Simulation summary

isolated Ti adatom on Rh(111) under 3% biaxial compressive strain | transition-state theory on r²SCAN+rVV10 with PBEsol's prefactor (remark: not checked against measurements; the slab's magnetism may be an artefact) | single-path hopping rate in the most favorable direction at 25 °C: 8.1e+07 s⁻¹ | single-path hopping rate in the most favorable direction at 100 °C: 6.7e+08 s⁻¹ | single-path hopping rate in the most favorable direction at 250 °C: 7.4e+09 s⁻¹ | single-path hopping rate in the most favorable direction at 400 °C: 2.8e+10 s⁻¹
individual Al adatom on Ni(111) at +1.5% (tensile) in-plane biaxial strain | transition-state theory on r²SCAN+rVV10 with RPBE's prefactor (remark: not checked against measurements) | single-path hopping rate in the most favorable direction at 25 °C: 9.1e+10 s⁻¹
isolated Sn adatom on Mg(0001) | transition-state theory on PBEsol (remark: the same calculation in r2SCAN+rVV10 missed its lab check on barriers; the prefactor is assumed, and may be tenfold off; only a scale, as the barrier is under 3 kT) | single-path hopping rate in the most favorable direction at 25 °C: 6.5e+11 s⁻¹ | single-path hopping rate in the most favorable direction at 100 °C: 1.3e+12 s⁻¹ | single-path hopping rate in the most favorable direction at 250 °C: 3e+12 s⁻¹ | single-path hopping rate in the most favorable direction at 400 °C: 5.2e+12 s⁻¹
isolated Pd adatom on Ir(111) | transition-state theory on RPBE with r²SCAN+rVV10's prefactor (remark: the same calculation in r2SCAN+rVV10 missed its lab check on barriers; only a scale, as the barrier is under 3 kT) | single-path hopping rate in the most favorable direction at 400 °C: 1.1e+11 s⁻¹
isolated O adatom on Ag(110) | transition-state theory on r²SCAN+rVV10 (remark: this method missed its lab check on barriers; only a scale, as the barrier is under 3 kT) | single-path hopping rate in the most favorable direction at 400 °C: 1.8e+11 s⁻¹
isolated P adatom on Pd(100) | transition-state theory on r²SCAN+rVV10 (remark: this method missed its lab check on barriers; the slab's magnetism may be an artefact; the prefactor is assumed, and may be tenfold off) | single-path hopping rate in the most favorable direction at 25 °C: 2.1e-05 s⁻¹ | single-path hopping rate in the most favorable direction at 100 °C: 0.084 s⁻¹ | single-path hopping rate in the most favorable direction at 250 °C: 1200 s⁻¹ | single-path hopping rate in the most favorable direction at 400 °C: 250000 s⁻¹
Mg adatom on bare AlN(101̄0) | transition-state theory on rev-vdW-DF2 with r²SCAN+rVV10's prefactor (remark: the same calculation in r2SCAN+rVV10 missed its lab check on barriers) | single-path hopping rate in the most favorable direction at 25 °C: 4.3e+09 s⁻¹ | single-path hopping rate in the most favorable direction at 100 °C: 1.7e+10 s⁻¹ | single-path hopping rate in the most favorable direction at 250 °C: 7.9e+10 s⁻¹ | single-path hopping rate in the most favorable direction at 400 °C: 1.9e+11 s⁻¹
individual vanadium adatom on the surface of monolayer 1T-HfS₂ | transition-state theory on HSE06//r²SCAN+rVV10 with r²SCAN+rVV10's prefactor (remark: the same calculation in r2SCAN+rVV10 missed its lab check on barriers; the program warned about an electronic state; may depend on the cell and k-mesh) | single-path hopping rate in the most favorable direction at 25 °C: 2100 s⁻¹ | single-path hopping rate in the most favorable direction at 100 °C: 170000 s⁻¹ | single-path hopping rate in the most favorable direction at 250 °C: 2.6e+07 s⁻¹ | single-path hopping rate in the most favorable direction at 400 °C: 4.2e+08 s⁻¹